compound; space group; system; theory; result
IrNiSi; Amm2; -; MACE-MPA-0 (machine-learned potential); lowest zone-centre optic mode frequency (negative when imaginary) 70.38 1/cm
In3P2As; P3m1; -; LDA; average volume per atom 25.6 Å^3/atom
Al4TeSeS2; P3m1; constrained to the Ga4TeSeS2 lattice; GW (G0W0 from PBE); calculated band gap E_g 1.58 eV
CuTe; -; free-standing 2D crystal, strained +1% along both in-plane axes; PBEsol; N(E) within ~0.2 eV of E_F 0.330 states/eV per atom